Calculated properties

Crystal & Symmetry & Case & Method & Energy relative to the unstrained structure [meV per atom] & σ$_{uniaxial}$ (tensile > 0) [GPa] \\
\hline
In$_{3}$Al$_{2}$P$_{2}$Sb$_{3}$ & R3m, rhombohedral & +3% [1$\bar{1}$00] uniaxial strain & PET-OMat-S (machine-learned potential) & 4.181 & 1.525 \\